Computed values

When Y on In2AsP(001) is calculated with r2SCAN with HSE06 band edges (remark: this method failed a lab check: a barrier's change between two contacts on one III–V crystal; this method failed a lab check: a barrier's change between two nitrides or other such compounds on Si or Ge), the electron barrier is -0.41 eV and the hole barrier is 1.16 eV. When the IrSi(101)/LaPd3(100) interface is calculated with r2SCAN+rVV10, the work of separation is 3.49 J/m², the shortest distance across is 2.36 Å and the contact potential is 0.45 eV. When the AlN(10-10)–YCu5 interface is calculated with r²SCAN, the interface energy is 1.23 J/m². We ran r2SCAN+rVV10 with HSE06 band edges on the TaO2(100)/SiO2(101) [P4_12_12] contact (remark: this method failed a lab check: a barrier's change between two metals on one substrate) and found that its electron barrier is 2.30 eV and its hole barrier is 5.25 eV. We ran r2SCAN with HSE06 band edges on Sc3Si5 on Si(110), with segregated Se (remark: this method failed its lab check) and found that its electron barrier is 0.34 eV and its hole barrier is 0.78 eV. When P42/mnm SnO2(110) on F-43m CdSe(110) is calculated with r2SCAN+rVV10, the work of separation is 0.49 J/m², the shortest distance across is 2.23 Å and the interface dipole is 0.77 eV. When ZrSe2(0001) deposited on MgF2(110) is calculated with r2SCAN+rVV10 with HSE06 band edges, the valence offset (film less substrate) is 5.53 eV and the conduction offset (film less substrate) is -3.25 eV. We ran r²SCAN on the Si(111)–HfSi2 interface and found that its interface energy is 1.24 J/m².